## NbRu (space group No. 123)
r2SCAN, from the Fermi surface results
directionally averaged Drude plasma energy: 6.58 eV

## Ca4S3 (space group No. 166)
r2SCAN+rVV10, from the Fermi surface results
directionally averaged Drude plasma energy: 1.22 eV

## CrB-type AlHf
r2SCAN, from the Fermi surface results
directionally averaged Drude plasma energy: 4.83 eV

## η-CNi3W3
r2SCAN, from the Fermi surface results
directionally averaged Drude plasma energy: 1.91 eV